DFT results

La/W co-substituted Pca2₁ HfO2 (La on 12.5% of cation sites, W on 6.25% of cation sites) (fully relaxed, one Hf26La4W2O64 SQS, uniform switching through the tetragonal P4_2/nmc structure) was studied in HSE06 on r2SCAN+rVV10 geometries (remark: not checked against measurements; the tetragonal structure is distorted; the reversed state isn't stable), where its barrier to the t-phase equals 13.8 meV per formula unit.
polar orthorhombic (Pca2_1) Hf0.5Zr0.5O2, Y on 12.5% of cation sites, Ce on 6.25% of cation sites, compensating O vacancies on 3.12% of O sites (fully relaxed, one Hf13Zr13Y4Ce2O62 SQS, uniform switching through the tetragonal P4_2/nmc structure) was studied in r2SCAN+rVV10 (remark: not checked against measurements; the polar phase is strongly distorted; a more distorted form of the stress-free polar phase is lower; the reversed state isn't stable), where its barrier to the t-phase equals 6.8 meV per formula unit.
Within HSE06 on r2SCAN+rVV10 geometries, ZrO2:Al (Pca2₁, 6.25% cation-site substitution, 1.56% of O sites vacant for charge balance) ((001) thin film, in-plane biaxial strain +1%, one Zr30Al2O63 quasirandom supercell, homogeneous ferroelectric switching with the path passing through the tetragonal polymorph) (remark: not checked against measurements; the tetragonal structure is distorted; the reversed state isn't stable) is found to have a barrier to the t-phase of 12.2 meV per formula unit.
polar orthorhombic (Pca21) Hf0.5Zr0.5O2 with Ge on 18.8% of the cation sites (stress-free, one quasi-random Hf13Zr13Ge6O64 cell, uniform polarization reversal through the tetragonal structure) was studied in HSE06 on r2SCAN+rVV10 geometries (remark: not checked against measurements; the polar phase is strongly distorted; the tetragonal structure is distorted; the reversed state isn't stable), where its barrier to the t-phase equals 8.9 meV per formula unit.